Computed values

- NaPSe3 in P-1: DFT-PBEsol lowest optical phonon at the zone centre (negative if imaginary) 38.55 cm⁻¹, mean electronic relative permittivity 8.665, long-wavelength refractive index (mean over directions) 2.944
- Hf2Co3Si4 (001) in P21/c, 9.6 Å thick layer: DFT-r2SCAN work function 4.53 eV
- TiNbCo8Al2 in P3m1, neutral Al on the Co site (AlCo) (site 4 of 4), supercell of 36 atoms: DFT-PBEsol density of states within about 0.4 eV of the Fermi level 1.193 states/eV per atom, spin polarisation near the Fermi level -13.62 %, net spin moment of the cell 9.951 μB, largest spin moment on one atom 0.945 μB
- Sc3AlN2 in P63/mmc, neutral N vacancy (VN), 48-atom host supercell, chemical potentials taken from the elemental phases: OFR2 (remark: doubtful: it includes the strain energy of another functional's geometry) defect formation energy 4.88 eV
- rutile-type ruthenium(IV) oxide, Rh dopant on a Ru site (RhRu), 1 of 8 replaced: DFT-HSE06 density of states within about 0.4 eV of the Fermi level 0.233 states/eV per atom
- Ti2TaNb3 in P-1: DFT-HSE06 density of states within about 0.4 eV of the Fermi level 1.134 states/eV per atom
- LiAlSe2 (lithium aluminum selenide) in I-42d, (110)-oriented surface, 10.3 Å thick layer: DFT (LDA) ionization energy 6.27 eV
- Sc4PtZn2Ga in R-3m, Ti dopant on a Sc site (TiSc) (8-fold site), 1 of 16 replaced: HISS density of states within about 0.4 eV of the Fermi level 0.343 states/eV per atom
- Ba3In2Bi4 in C2/m, (010) surface, 9.8 Å film: DFT-r2SCAN mean distance to the nearest neighbour 3.149 Å, distance between the film's outermost nuclei 7.659 Å, shortest distance between two atoms 2.931 Å
- BaCu in R-3m, neutral Cu vacancy (VCu), supercell size: 28 atoms, chemical potential limit: Ba-rich: MACE-MPA-0 (machine-learned potential) defect formation energy 0.29 eV
- W7Mo in Im-3m, neutral W vacancy (next to 2 Mo and 6 W), 32-atom cell: DFT-HSE06 density of states within about 0.4 eV of the Fermi level 0.369 states/eV per atom
- Ni5CuAl4 (110) in P4/mmm, 8.1 Å thick layer: MACE-MPA-0 (machine-learned potential) surface energy 1.61 J/m2
- chalcopyrite magnesium silicon arsenide, Fe dopant on a Si site (FeSi), 1 of 8 replaced: r2SCAN+rVV10 net spin moment of the cell 4 μB, largest spin moment on one atom 3.330 μB
- ZrPdSn in P63/mmc: DFT-r2SCAN lattice constant a 4.665 Å, lattice constant c 6.144 Å, density 9.073 g/cm³, mean distance to the nearest neighbour 2.820 Å, shortest distance between two atoms 2.694 Å; vs experimental value: ZrPdSn (AgAsMg type, F-43m): density 8.32 g/cm³ (powder, X-ray density)
- Ta3NbC2N2 (11-20) in P-6m2, 6.0 Å thick layer: DFT-r2SCAN work function 4.37 eV
- SrPF in Cmcm: r2SCAN+D3(BJ) density of states within about 0.4 eV of the Fermi level 0.140 states/eV per atom
- Cu3Au-type TiIr3 (311), 6.9 Å thick layer: DFT (LDA) density of states within about 0.2 eV of the Fermi level 1.012 states/eV per atom
- wurtzstannite copper cadmium germanium sulfide, Bi dopant on a Cd site (BiCd), 1 of 4 replaced: MACE-MPA-0+D3(BJ) (machine-learned potential) substitution energy 1.31 eV
- Ca2Ni3CuSi2 in P3m1: PET-OMat-S (machine-learned potential) energy of formation -0.48 eV/atom
- Pd2Ni2AgIn5 in P3m1, (11-20) surface, 6.6 Å film: DFT-PBEsol work function 4.48 eV
- TiSnPtS6 in Cm, sheet, 2 layers: r2SCAN+SOC hole mass (harmonic mean over directions) 0.383 m_e
- Sc2Mn2Ga2C in C2/m: DFT-PBEsol density of states within about 0.2 eV of the Fermi level 0.597 states/eV per atom, shear modulus (Hill average) 70.15 GPa, Young's modulus (Hill average) 180.0 GPa, Poisson's ratio (Hill average) 0.283, longitudinal speed of sound in a polycrystal 6.265 km/s, transverse speed of sound in a polycrystal 3.446 km/s
- ScZrRh2 in P4/mmm, W substituting for Sc, 1 in 8: DFT-r2SCAN density of states within about 0.4 eV of the Fermi level 0.629 states/eV per atom
- Sc2Cu2Sn in P4/mbm, (100) surface, 7.1 Å film: N12 surface energy 1.52 J/m2